First-principles data

## NbO [Pm-3m, No. 221], Pb dopant on a Nb site, substituted fraction x = 1/12
DFT-HSE06 results
density of states within about 0.4 eV of the Fermi level: 0.249 states/eV per atom

## In<sub>3</sub>Ag [Pm-3m, No. 221]
r2SCAN-L results
remark: doubtful
density of states within about 0.4 eV of the Fermi level: 0.413 states/eV per atom

## Ga<sub>4</sub>Pd<sub>3</sub>Ba [P4/mmm, No. 123], Al dopant on a Ga site, substituted fraction x = 1/16
r2SCAN+SOC results
density of states within about 0.4 eV of the Fermi level: 0.418 states/eV per atom

## Cr<sub>2</sub>MnGeS<sub>6</sub> [R3, No. 146], P dopant on a S site (site 2 of 2), substituted fraction x = 1/18
DFT-PBEsol results
density of states within about 0.4 eV of the Fermi level: 0.441 states/eV per atom
spin polarisation near the Fermi level: -55.25 %
net spin moment of the cell: 22.06 μB
largest spin moment on one atom: 2.514 μB

## SnTi<sub>8</sub> [I4/mmm, No. 139], neutral vacancy on the Ti sublattice (next to 1 Sn and 11 Ti), supercell of 27 atoms
r2SCAN+SOC results
density of states within about 0.4 eV of the Fermi level: 1.247 states/eV per atom

## WTaN<sub>2</sub> [Cmc2<sub>1</sub>, No. 36], Hf dopant on a Ta site, substituted fraction x = 1/8
r2SCAN+rVV10+SOC results
density of states within about 0.4 eV of the Fermi level: 0.364 states/eV per atom

## AlRh<sub>2</sub>Ti [I4/mmm, No. 139]
DFT-HSE06 results
density of states within about 0.4 eV of the Fermi level: 0.241 states/eV per atom

## SrCa2Zn2 [I4/mmm], Ni substituting for Zn, 25% Ni
OFR2 results
density of states within about 0.4 eV of the Fermi level: 0.863 states/eV per atom

## Al<sub>7</sub>Ti [P2/m, No. 10]
r2SCAN+SOC results
density of states within about 0.4 eV of the Fermi level: 0.448 states/eV per atom

## BiSc<sub>5</sub>Te<sub>4</sub> [Immm, No. 71], neutral N interstitial, supercell of 30 atoms
DFT-PBEsol results
density of states within about 0.4 eV of the Fermi level: 0.591 states/eV per atom

## PtPd9Au2 [P4/mmm], neutral Au vacancy, 24-atom cell
TM results
density of states within about 0.4 eV of the Fermi level: 1.510 states/eV per atom

## Zn<sub>3</sub>Zr<sub>2</sub>Sc [P4/mmm, No. 123]
DFT-PBEsol results
density of states within about 0.4 eV of the Fermi level: 0.757 states/eV per atom